Computed values

hafnium titanium nitride (Hf7Ti5N16) [Pm]; r2SCAN meta-GGA (remark: doubtful: the cell and its end members may not have kept one structure); E_mix (ref. Hf3N4 and Ti3N4, both Pnma): 26.66 meV per atom